First-principles data

HSE06 on r2SCAN geometries predicts that an In atom (bonded to 6 O; 3.48 Å from the defect) at an O vacancy (charge +2; the missing O was bonded to 4 In; nearest metals In at 2.5 Å, In at 2.5 Å, In at 2.5 Å, In at 2.7 Å and In at 3.5 Å) in amorphous In2O3 (remark: such values missed their lab check, which had only other elements; a learned potential made the glass) has a ¹¹⁵In quadrupolar coupling constant C_Q of -118 MHz.
LAK on r2SCAN geometries gives an In atom (bonded to 6 O at 2.12 to 2.31 Å) in a-In–Ga–Zn–O with cation ratio In:Ga:Zn = 3:1:1 (melt-quench model no. 5, without defects) (remark: such values missed their lab check, which had only other elements; a learned potential made the glass) a ¹¹⁵In quadrupolar coupling constant C_Q of 168 MHz.
LAK on r2SCAN geometries gives an In atom (bonded to 6 O; to 4 O without the defect; 3.11 Å from the defect) at interstitial H (charge -1; as a hydroxyl; nearest metals In at 2.6 Å, In at 2.6 Å, In at 2.7 Å, Ga at 3.1 Å and In at 3.1 Å) in a-In–Ga–Zn–O with cation ratio In:Ga:Zn = 4:1:1 (remark: such values missed their lab check, which had only other elements; a learned potential made the glass; metals trap two of the electrons, and in HSE06 such forms are almost never as stable as charge +1; includes a lasting rearrangement of the glass) a ¹¹⁵In quadrupolar coupling constant C_Q of -258 MHz.
r2SCAN gives an In atom (bonded to 6 O; 2.76 Å from the defect) at two interstitial H from a split H2 (charge 0; as one H on metal and a hydroxyl; the metals nearest to either H are In at 1.7 Å, Ga at 2.5 Å, In at 2.7 Å, In at 2.8 Å and In at 3.0 Å) in a-InGaO (In:Ga = 2:1) (remark: such values missed their lab check, which had only other elements; a learned potential made the glass) a ¹¹⁵In quadrupolar coupling constant C_Q of -255 MHz and an electric-field-gradient (EFG) asymmetry η of 0.34.
LAK on r2SCAN geometries predicts that an In atom (with a share of the trapped electrons; neighbours O at 2.14, 2.23 and 2.45 Å; H at 1.97 Å; nearest metal In at 3.24 Å; 1.52 Å from the defect) at an O vacancy with one H 3.1 Å away (charge -1; as H on metal; the missing O was bonded to 3 In; the metals nearest to the vacant site are In at 1.5 Å, In at 2.1 Å, In at 2.4 Å, Zn at 2.4 Å and In at 3.6 Å) in a-InZnO (In:Zn = 2:1) (remark: such values missed their lab check, which had only other elements; a learned potential made the glass; it may ionize in a larger cell; metals trap two of the electrons, and in HSE06 such forms are almost never as stable as charge +1; includes a lasting rearrangement of the glass) has a ¹¹⁵In quadrupolar coupling constant C_Q of 189 MHz and an electric-field-gradient (EFG) asymmetry η of 0.64.
r2SCAN with semicore states predicts that an In atom (bonded to 5 O at 2.05 to 2.22 Å) in a-InGaO (In:Ga = 3:1) (melt-quench model no. 8, without defects) (remark: such values missed their lab check, which had only other elements; a learned potential made the glass) has a ¹¹⁵In quadrupolar coupling constant C_Q of -224 MHz.
r2SCAN predicts that an In atom (with a share of the trapped electrons; neighbours O at 2.12, 2.15, 2.17 and 2.21 Å; nearest metal In at 2.91 Å; 3.73 Å from the defect) at an O vacancy holding one H (charge -1; as H on metal; the missing O was bonded to 2 In and 2 Zn; nearest metals Zn at 1.7 Å, Zn at 2.0 Å, In at 2.3 Å, In at 2.4 Å and Ga at 3.5 Å) in a-In–Ga–Zn–O with cation ratio In:Ga:Zn = 5:1:3 (remark: such values missed their lab check, which had only other elements; a learned potential made the glass; it may ionize in a larger cell; metals trap two of the electrons, and in HSE06 such forms are almost never as stable as charge +1) has a ¹¹⁵In quadrupolar coupling constant C_Q of -104 MHz and an electric-field-gradient (EFG) asymmetry η of 0.15.
r2SCAN with semicore states gives an In atom (bonded to 5 O at 2.07 to 2.22 Å) (the lower in coupling of 2 such) in a-InZnO (In:Zn = 5:1) (melt-quench model no. 7, without defects) (remark: such values missed their lab check, which had only other elements; a learned potential made the glass) a ¹¹⁵In quadrupolar coupling constant C_Q of 322 MHz.
r2SCAN gives an In atom (bonded to 5 O; to 6 O without the defect; 2.65 Å from the defect) at an O vacancy with two H 4.3 Å away (charge 0; as two H on metals; the missing O was bonded to 4 In; the metals nearest to the vacant site are In at 2.2 Å, In at 2.7 Å, In at 2.7 Å, In at 2.9 Å and Zn at 3.0 Å) in amorphous In-Zn oxide (In:Zn = 1:2) (remark: such values missed their lab check, which had only other elements; a learned potential made the glass; includes a lasting rearrangement of the glass) a ¹¹⁵In quadrupolar coupling constant C_Q of 343 MHz and an electric-field-gradient (EFG) asymmetry η of 0.25.
HSE06 on r2SCAN geometries predicts that an In atom (neighbours O at 2.06, 2.08, 2.16, 2.25 and 2.40 Å; nearest metal Zn at 3.23 Å; 2.36 Å from the defect) at interstitial H (charge +1; as a hydroxyl; nearest metals In at 2.4 Å, Zn at 2.4 Å, Zn at 2.5 Å, Zn at 2.6 Å and Zn at 2.7 Å) in a-In–Ga–Zn–O with cation ratio In:Ga:Zn = 2:1:3 (remark: such values missed their lab check, which had only other elements; a learned potential made the glass) has a ¹¹⁵In quadrupolar coupling constant C_Q of -233 MHz and an electric-field-gradient (EFG) asymmetry η of 0.86.
HSE06 on r2SCAN geometries gives an In atom (bonded to 5 O; 3.47 Å from the defect) at interstitial H (charge -1; as H on metal; nearest metals In at 1.8 Å, Ga at 2.5 Å, Zn at 2.7 Å, In at 3.0 Å and Ga at 3.1 Å) in a-In–Ga–Zn–O with cation ratio In:Ga:Zn = 3:2:1 (remark: such values missed their lab check, which had only other elements; a learned potential made the glass; usually not the lowest form at this charge) a ¹¹⁵In quadrupolar coupling constant C_Q of 272 MHz.
LAK on r2SCAN geometries predicts that an In atom (bonded to 6 O; 2.36 Å from the defect) at an O vacancy (charge +2; the missing O was bonded to 3 In; nearest metals In at 1.8 Å, In at 2.4 Å, In at 2.5 Å, In at 3.2 Å and In at 3.3 Å) in a-In–Ga–Zn–O with cation ratio In:Ga:Zn = 10:1:1 (remark: such values missed their lab check, which had only other elements; a learned potential made the glass) has a ¹¹⁵In quadrupolar coupling constant C_Q of -255 MHz.